Computed values

When Mg2Cr2VO2(PO4)3 [No. 1] (temperature: 600) is calculated with Boltzmann equation in the hybrid HSE06 (remark: without scattering by spins), the HSE06 lattice thermal conductivity κ_lat at 600 K, averaged over x, y and z is 2.6 W/mK, the κ_L along the lowest-κ direction at 600 K (HSE06, BTE) is 2.21 W/mK and the lattice thermal conductivity anisotropy ratio κ_max/κ_min at 600 K (BTE, HSE06) is 1.29.